HSE06 run on magnesium zinc selenide MgZn3Se4 in No. 38 (remark: doubtful: it includes the strain energy of another functional's geometry) finished: enthalpy of mixing ΔH_mix from the P42/mnm end members MgSe and ZnSe = 9.097 meV/atom